DFT results

the reaction SiH4* → SiH3* + H* on Rh(111) precovered with 2.5 Me-amd per nm², 1.57 nm² cell, Me-amd: N,N'-dimethylacetamidinate; harmonic transition-state theory on rev-vdW-DF2 (remark: this method missed its lab check on clean surfaces' barriers; it may split as it lands; the path may rise further; only an estimate, as no saddle converged); log10 of the forward rate constant in s⁻¹ (200 °C): 10.4; log10 of the forward rate constant in s⁻¹ (300 °C): 10.6; log10 of the forward rate constant in s⁻¹ (400 °C): 10.7
the reaction SiHCl3* → SiCl3* + H* on Si-terminated CoSi2(111) precovered with 6.3 CH2CHCH2 per nm², 1.12 nm² cell; harmonic transition-state theory on rev-vdW-DF2 (remark: this method missed its lab check on clean surfaces' barriers; the surface itself rearranges; the barrier may be too high, as the path starts above the reactants' lowest state; the layer rearranges into a higher form than its reference, and a lower one may exist; the search may have missed a lower arrangement of the layer; the barrier may be too low, as DFT didn't follow the whole path; may be too fast, as any rise to the separated fragments isn't counted); log10 of the forward rate constant in s⁻¹ (200 °C): -9.8; log10 of the forward rate constant in s⁻¹ (300 °C): -5.9; log10 of the forward rate constant in s⁻¹ (400 °C): -3.2
the reaction Ru(cymene)(tmm)* → Ru(tmm)* + cymene* on Ru(0001) precovered with 10.1 H per nm², 1.59 nm² cell, cymene: p-cymene, tmm: trimethylenemethane; harmonic transition-state theory on optB88-vdW//rev-vdW-DF2 (remark: the same calculation in rev-vdW-DF2 missed its lab check on clean surfaces' barriers; the search may have missed a lower arrangement of the layer; DFT didn't follow the whole path; may be too fast, as any rise to the separated fragments isn't counted); log10 of the forward rate constant in s⁻¹ (200 °C): 2.6; log10 of the forward rate constant in s⁻¹ (300 °C): 4.4; log10 of the forward rate constant in s⁻¹ (400 °C): 5.7
surface reaction Ir(hfac)(CO)2* -> Ir(hfac)(CO)* + CO* over the (211) facet of Ir precovered with 2.2 Si per nm², 1.82 nm² cell, hfac: hexafluoroacetylacetonate; harmonic transition-state theory on r2SCAN+rVV10//rev-vdW-DF2 (remark: the same calculation in rev-vdW-DF2 missed its lab check on clean surfaces' barriers; may be too fast, as any rise to the separated fragments isn't counted); log10 of the forward rate constant in s⁻¹ (200 °C): 13.0; log10 of the forward rate constant in s⁻¹ (300 °C): 13.1; log10 of the forward rate constant in s⁻¹ (400 °C): 13.1; log10 of the reaction probability per collision from the gas (300 °C): 0.0
reaction Mo(CH2CHCH2)Cp(CO)2* → Mo(CH2CHCH)Cp(CO)2* + H* on Mo(110) precovered with 9.1 NH per nm², A = 1.75 nm²; harmonic transition-state theory on r2SCAN+rVV10//rev-vdW-DF2 (remark: the same calculation in rev-vdW-DF2 missed its lab check on clean surfaces' barriers; the layer has a lower arrangement that the search missed; the layer rearranges into a higher form than its reference, and a lower one may exist; may be too fast, as any rise to the separated fragments isn't counted); log10 of the forward rate constant in s⁻¹ (200 °C): 3.1; log10 of the forward rate constant in s⁻¹ (300 °C): 4.8; log10 of the forward rate constant in s⁻¹ (400 °C): 6.0; log10 of the reaction probability per collision from the gas (300 °C, if the layer doesn't block it): 0.0
reaction SiH3Cl* → SiH3* + Cl* on Si-terminated C54-TiSi2(111) precovered with 3.9 (Cp) per nm², A = 1.82 nm²; harmonic transition-state theory on rev-vdW-DF2 (remark: this method missed its lab check on clean surfaces' barriers; the layer has a lower arrangement that the search missed; the surface itself rearranges; DFT didn't follow the whole path); log10 of the forward rate constant in s⁻¹ (200 °C): -0.4; log10 of the forward rate constant in s⁻¹ (300 °C): 1.6; log10 of the forward rate constant in s⁻¹ (400 °C): 3.0; log10 of the reaction probability per collision from the gas (300 °C, if the layer doesn't block it): -10.7
reaction Ru(C6H6)(chd)* → Ru(chd)* + C6H6* on Al-terminated RuAl(100) precovered with 22.3 Ru per nm², 1.61 nm² cell, chd: 1,3-cyclohexadiene; harmonic transition-state theory on RPBE//rev-vdW-DF2 (remark: the surface itself rearranges; an adsorbate's ring lies on the surface, and has nearly left its metal; it may split as it lands; the saddle has no imaginary mode on a rigid slab; the program warned about an electronic state; the search may have missed a lower arrangement of the layer; an earlier saddle may be higher; may be too fast, as any rise to the separated fragments isn't counted); log10 of the forward rate constant in s⁻¹ (200 °C): 11.3; log10 of the forward rate constant in s⁻¹ (300 °C): 11.5; log10 of the forward rate constant in s⁻¹ (400 °C): 11.7
reaction NiCp(NO)* → Ni(cyclo[CCHCHCHCH])(NO)* + H* on Al/Ni-terminated NiAl(110) precovered with 2.1 CH3CH(CH2)CH3 per nm², A = 0.94 nm²; harmonic transition-state theory on optB88-vdW//rev-vdW-DF2 (remark: the same calculation in rev-vdW-DF2 missed its lab check on clean surfaces' barriers; may be too fast, as any rise to the separated fragments isn't counted); log10 of the forward rate constant in s⁻¹ (200 °C): -4.2; log10 of the forward rate constant in s⁻¹ (300 °C): -1.2; log10 of the forward rate constant in s⁻¹ (400 °C): 0.9; log10 of the reaction probability per collision from the gas (300 °C, if the layer doesn't block it): 0.0